{"formula": "Na2La2AlNb2O10", "sg": "#139", "xc": "DFT (r2SCAN)", "formation energy [eV/atom]": -3.08}
{"formula": "MgPt3", "sg": "#166", "xc": "r2SCAN+rVV10", "density [g/cm³]": 14.76, "energy above competing phases [meV/atom]": 221, "cohesive energy [eV/atom]": 5.43, "states at Fermi level [per eV per atom]": 0.54}
{"formula": "Pd3B (11-20) surface", "sg": "#182", "xc": "RPBE", "adsorption energy of O by RPBE [eV]": 1.62, "adsorption energy of CO by RPBE [eV]": -0.94, "adsorption energy of O less that of CO by RPBE [eV]": 2.56}
{"formula": "Li2HfO3", "sg": "#12", "xc": "DFT (r2SCAN)", "density [g/cm³]": 6.57, "energy above competing phases [meV/atom]": 33, "cohesive energy [eV/atom]": 5.98, "measured": "Li2HfO3 (Cc): density = 6.54 g/cm³ (directly measured, not X-ray density)"}
{"formula": "CdFe15TiGe7O32", "sg": "Cm", "xc": "hybrid DFT (HSE06)", "remark": "the magnetic order is undecided", "magnetic moment [μB/atom]": 0.07}
{"formula": "Ag2InGaO4", "sg": "#164", "xc": "r2SCANh", "volume [Å³/atom]": 13.2}
{"formula": "Cs2SrI4", "sg": "#61", "xc": "DFT (r2SCAN)", "magnetic moment [μB/atom]": 0.00}
{"formula": "KSc3Zr2S6 (01-14) surface", "sg": "#164", "xc": "DFT (r2SCAN)", "work function [eV]": 2.78}
{"formula": "BeGeN2", "sg": "#122", "xc": "hybrid DFT (HSE06)", "volume [Å³/atom]": 9.1}
{"formula": "CaHgMo2O8", "sg": "#2", "xc": "hybrid DFT (HSE06)", "calculated least direct gap [eV]": 3.87, "calculated band gap with spin-orbit coupling [eV]": 3.76}
{"formula": "Sc2Co3Ge (0001) surface", "sg": "#194", "xc": "DFT (r2SCAN)", "work function [eV]": 3.39}
{"formula": "CuAlTe2", "sg": "#122", "xc": "DFT (r2SCAN)", "electronic permittivity by r2SCAN": 8.58}
{"formula": "AlSi7C7N", "sg": "#31", "xc": "r2SCAN+rVV10", "volume [Å³/atom]": 10.3}
{"formula": "InAlS3 (10-11) surface", "sg": "#169", "xc": "DFT (r2SCAN)", "surface energy [J/m2]": 0.56}
{"formula": "ZnRe2N4", "sg": "Pbcm", "xc": "hybrid DFT (HSE06)", "calculated band gap [eV]": 0.91}
{"formula": "CsIr(SO4)2", "sg": "C2/m", "xc": "hybrid DFT (HSE06)", "magnetic moment [μB/atom]": 0.00}
{"formula": "CsSc11Te8Se8", "sg": "#166", "xc": "r2SCAN+rVV10", "formation energy [eV/atom]": -1.66}
{"formula": "LiMg14GaS16", "sg": "I4/mmm", "xc": "hybrid DFT (HSE06)", "volume [Å³/atom]": 17.4}
{"formula": "Nb4C2N", "sg": "#139", "xc": "DFT (r2SCAN)", "formation energy [eV/atom]": -0.76}
{"formula": "CaAg5Al7", "sg": "Imm2", "xc": "r2SCAN, from the Fermi surface", "mean plasma frequency [eV]": 4.79}
{"formula": "PbBiAlTiO6", "sg": "#160", "xc": "DFT (r2SCAN)", "magnetic moment [μB/atom]": 0.00}
{"formula": "HfIr5Ga2", "sg": "P4/mmm", "xc": "DFT (r2SCAN)", "density [g/cm³]": 17.66, "energy above competing phases [meV/atom]": 265, "cohesive energy [eV/atom]": 6.34, "states at Fermi level [per eV per atom]": 0.58}
{"formula": "Ba3In2As4", "sg": "#58", "xc": "HSEsol", "calculated band gap [eV]": 0.70}
{"formula": "Ga2Ge2O7", "sg": "#2", "case": "H interstitial", "xc": "derived from HSE06, and from a hydrogen-like model (on r2SCAN's band mass), and from the study of a defect (r2SCAN, against HSE06's band edges)", "formation energy of H⁺ at hydrogen's donor level [eV]": 2.09}